Simulation summary

According to PBEsol, titanium on the tantalum site in intermetallic TaAu4 in I4/mmm (1 of 5 replaced) has a D(E) averaged from about 0.4 eV below to about 0.4 eV above EF of 0.489 states/eV per atom.
At the BLYP level, HfNi3Zn2 in P-3m1 shows a D(E) averaged from about 0.4 eV below to about 0.4 eV above EF of 0.607 states/eV per atom.
According to r²SCAN, Zr2GaB (zirconium gallium boride) in R-3m has a D(E) averaged from about 0.4 eV below to about 0.4 eV above EF of 0.494 states/eV per atom.
At the r²SCAN+SOC level, lanthanum on the barium site in intermetallic BaCa2Mg in C2/m (1 of 8 replaced) shows a D(E) averaged from about 0.4 eV below to about 0.4 eV above EF of 1.042 states/eV per atom.
At the r²SCAN+rVV10 level, intermetallic InGa2 in Fd-3m (remark: doubtful) shows a D(E) averaged from about 0.4 eV below to about 0.4 eV above EF of 0.445 states/eV per atom.
According to r²SCAN+SOC, lead on the arsenic site in AsO4Pd in I41md (1 of 6 replaced) has a D(E) averaged from about 0.4 eV below to about 0.4 eV above EF of 0.287 states/eV per atom.
According to r²SCAN, Ta3Nb4Co6 in R-3m has a D(E) averaged from about 0.4 eV below to about 0.4 eV above EF of 0.971 states/eV per atom, a G_VRH of 113.8 GPa, a Hill-averaged Young's modulus of 293.8 GPa, a C11 of 409.7 GPa, a C12 of 128.6 GPa and a C13 of 158.2 GPa.
At the AM05 level, cadmium on the sodium site in Na2RuF6 (sodium ruthenium fluoride) in P-31m (1 of 6 replaced) shows a D(E) averaged from about 0.4 eV below to about 0.4 eV above EF of 0.457 states/eV per atom, an electron spin polarization in an energy window around EF of -97.16 %, a net μ_spin per cell of 5 μB and a maximum atom-resolved spin moment of 1.319 μB.
At the HSE06 level, intermetallic YPtPdIn in P-3m1 shows a D(E) averaged from about 0.4 eV below to about 0.4 eV above EF of 0.455 states/eV per atom.
According to HSE06, a neutral gold-site vacancy (8-fold site) in intermetallic LaAu5Ga2Sn in P4/mmm (36-site supercell) has a D(E) averaged from about 0.4 eV below to about 0.4 eV above EF of 0.334 states/eV per atom.
According to LDA, bromine on the tellurium site (site 2 of 2) in Pd13Te3 (palladium telluride) in Fd-3m (1 of 6 replaced) has a D(E) averaged from about 0.4 eV below to about 0.4 eV above EF of 0.659 states/eV per atom.
According to r²SCAN, intermetallic Sr3Pt in P312 has a D(E) averaged from about 0.4 eV below to about 0.4 eV above EF of 0.602 states/eV per atom.